DFT results

Crystal; Case; Method; Remark; avg. bond distance for La [Å]; Shortest nearest-neighbour bond length at La sites [Å]; Effective number of neighbours coordinating lanthanum; Maximum displacement of lanthanum atoms from their ideal sites [Å]; avg. bond distance for Al [Å]; Shortest nearest-neighbour bond length at Al sites [Å]
perovskite modification of LaAlO3; epitaxial (001) film, 0% in-plane biaxial strain, C2/c symmetry; r²SCAN+rVV10; "not checked against measurements; its symmetry isn't settled"; 2.650; 2.524; 11.4; 0.00; 1.896; 1.896